First-principles data

When RbBrO₄ (rubidium perbromate) (Pnma) is calculated with r2SCAN, the Rb RMS displacement per axis at 298 K is 0.178 Å, the Br RMS displacement per axis at 298 K is 0.159 Å and the O RMS displacement per axis at 298 K is 0.220 Å.